Computed values

PET-OMat-S (machine-learned potential) gives MoV5 (Cmmm) a formation energy of -0.04 eV/atom.
GGA-PBEsol gives PdSrTe (F-43m) a formation energy of -1.03 eV/atom.